With r2SCAN+rVV10, we obtain for NaFeO2·H2O (P212121) a largest local moment of 3.52 μB, a μ0M of 0.00 T and an energetic preference for ferromagnetism over the lowest-lying alternative ordering of -448 meV per magnetic atom.